First-principles data

Task: estimate the r2SCAN+U+rVV10 result for ScCrO₃ in Pnma, No. 62.
Answer: closest approach in energy of the next band to the lowest conduction band in the vicinity of the CBM 0.08 eV, minimum directional electron effective mass 1.33 m₀, electron effective mass in the heaviest direction 2.29 m₀, energy of the lowest opposite-spin conduction state above the conduction band minimum 0.00 eV, energy of the next band above the CBM at the same k-point, relative to the CBM 0.12 eV and minimum energy spacing between the highest and second-highest valence bands near the band edge 0.00 eV

Task: estimate the r2SCAN+rVV10 result for Zn2BeO3 in Imm2 (remark: or more).
Answer: closest approach in energy of the next band to the lowest conduction band in the vicinity of the CBM 5.00 eV and energy of the next band above the CBM at the same k-point, relative to the CBM 5.00 eV

Task: estimate the r2SCAN+rVV10 result for CdAlSbS in Cc, No. 9.
Answer: closest approach in energy of the next band to the lowest conduction band in the vicinity of the CBM 0.57 eV, minimum directional electron effective mass 0.13 m₀, electron effective mass in the heaviest direction 0.15 m₀, energy of the lowest opposite-spin conduction state above the conduction band minimum 0.00 eV, energy of the next band above the CBM at the same k-point, relative to the CBM 0.64 eV and minimum energy spacing between the highest and second-highest valence bands near the band edge 0.49 eV

Q: What does r2SCAN+rVV10 give for GeTeS in P2₁/c, No. 14?
A: The closest approach in energy of the next band to the lowest conduction band in the vicinity of the CBM is 0.00 eV, the minimum directional electron effective mass is 0.70 m₀, the electron effective mass in the heaviest direction is 1.74 m₀, the energy of the lowest opposite-spin conduction state above the conduction band minimum is 0.00 eV, the energy of the next band above the CBM at the same k-point, relative to the CBM is 0.04 eV and the minimum energy spacing between the highest and second-highest valence bands near the band edge is 0.02 eV.

Q: What does r2SCAN+rVV10 give for GeSeS in P2₁/c, No. 14?
A: The closest approach in energy of the next band to the lowest conduction band in the vicinity of the CBM is 0.00 eV, the minimum directional electron effective mass is 0.56 m₀, the electron effective mass in the heaviest direction is 1.02 m₀, the energy of the lowest opposite-spin conduction state above the conduction band minimum is 0.00 eV, the energy of the next band above the CBM at the same k-point, relative to the CBM is 0.15 eV and the minimum energy spacing between the highest and second-highest valence bands near the band edge is 0.00 eV.

Q: What does r2SCAN+rVV10 give for Tl₂TeS₄ in P2₁/c, No. 14?
A: The closest approach in energy of the next band to the lowest conduction band in the vicinity of the CBM is 0.05 eV, the minimum directional electron effective mass is 0.63 m₀, the electron effective mass in the heaviest direction is 5.06 m₀, the energy of the lowest opposite-spin conduction state above the conduction band minimum is 0.00 eV, the energy of the next band above the CBM at the same k-point, relative to the CBM is 0.39 eV and the minimum energy spacing between the highest and second-highest valence bands near the band edge is 0.00 eV.

Task: estimate the r2SCAN+U+rVV10 result for α-MnMoO4 in C2/m.
Answer: closest approach in energy of the next band to the lowest conduction band in the vicinity of the CBM 0.01 eV, minimum directional electron effective mass 2.83 m₀, electron effective mass in the heaviest direction 36.53 m₀, energy of the lowest opposite-spin conduction state above the conduction band minimum 0.00 eV, energy of the next band above the CBM at the same k-point, relative to the CBM 0.13 eV and minimum energy spacing between the highest and second-highest valence bands near the band edge 0.08 eV

Task: estimate the r2SCAN+rVV10 result for CdBeSe₂ in P4̄m2, No. 115.
Answer: closest approach in energy of the next band to the lowest conduction band in the vicinity of the CBM 1.22 eV, minimum directional electron effective mass 0.17 m₀, electron effective mass in the heaviest direction 0.21 m₀, energy of the lowest opposite-spin conduction state above the conduction band minimum 0.00 eV, energy of the next band above the CBM at the same k-point, relative to the CBM 1.30 eV and minimum energy spacing between the highest and second-highest valence bands near the band edge 0.00 eV

Task: estimate the r2SCAN+rVV10 result for CaGeSe₂ in P2₁/c, No. 14.
Answer: closest approach in energy of the next band to the lowest conduction band in the vicinity of the CBM 0.05 eV, minimum directional electron effective mass 0.12 m₀, electron effective mass in the heaviest direction 0.52 m₀, energy of the lowest opposite-spin conduction state above the conduction band minimum 0.00 eV, energy of the next band above the CBM at the same k-point, relative to the CBM 0.24 eV and minimum energy spacing between the highest and second-highest valence bands near the band edge 0.02 eV